{"compound": "rocksalt MgO", "system": "substitutional nickel impurity at the magnesium site, charge -1, spin 1/2, about D2h symmetry, nucleus: Ni with 6 O at 2.15 to 2.26 Å, part of the defect and with the most spin", "method": "PBEsol on HSE06 geometries", "remark": "not checked against measurements; not a gapped ground state in this method", "⁶¹Ni quadrupole coupling constant [MHz]": 58.9}
{"compound": "cubic Y2O3", "space_group": "Ia-3, No. 206", "system": "substitutional nickel impurity at the yttrium site, charge -1, spin 1, on the Y site with 6 O at a mean 2.28 Å, about S6 symmetry, nucleus: Ni with 6 O at 2.24 Å, part of the defect and with the most spin", "method": "r²SCAN on HSE06 geometries", "remark": "not checked against measurements", "⁶¹Ni quadrupole coupling constant [MHz]": -2.57}